Simulation summary

Formula, Case, Method, Remark, Shortest bond length Ti-N [Å], Longest bond length Ti-N [Å], Bond length Ti-Cl (to the adsorbate) [Å]
clean TiN(100), "surface Ti atom (bonded to 5 N, and to Cl of the adsorbate; level with the adsorbate-free surface's top heavy atom) beside reacted SiH3Cl (split into SiH3 (on N and Ti) and Cl (on Ti)), adsorption density 0.86 nm⁻²", r²SCAN+rVV10, other products may be lower, 2.02, 2.25, 2.45